r²SCAN run on Hg₂Cd₃S₄Te in Imm2, no. 44, at 1 GPa finished: lowest optical phonon frequency at Γ (imaginary shown as negative) = 11.27 1/cm
GGA-PBEsol run on V₂NSb in P6₃/mmc, no. 194 finished: lowest optical phonon frequency at Γ (imaginary shown as negative) = 31.42 1/cm
GFN1-xTB (tight binding) run on SnGe₅ in P3m1, no. 156, at 1.5 GPa finished: lowest optical phonon frequency at Γ (imaginary shown as negative) = 34.15 1/cm
PET-OMAD-S (machine-learned potential) run on Cd3ZnS3Te in P3m1 finished: lowest optical phonon frequency at Γ (imaginary shown as negative) = 26.15 1/cm